compound & system & method & remark & result \\
\hline
V_O with added S near the a-SiO$_2$/a-InGaZnO$_4$ interface & 0.8 Å into the amorphous InGaZnO4 from interface 1 & hybrid DFT (HSE06) & one site in one model; a metastable level; the glass itself may hold the carrier; the passivant doesn't stay bonded at the defect; includes a wider rearrangement of the stack; an unsure charge correction; its depth differs with its charge; this method missed its lab check & (+5/+4) charge transition level above the VBM of amorphous InGaZnO$_4$ 1.72 eV \\
N_O with added F near the a-Al$_2$O$_3$/a-InGaZnO$_4$ interface & 2.5 Å into the amorphous InGaZnO4 from interface 1 & TASK & one site in one model; a metastable level in HSE06; includes a wider rearrangement of the stack; the same calculation in HSE06 missed its lab check & (+2/+1) charge transition level above the VBM of amorphous InGaZnO$_4$ 1.13 eV \\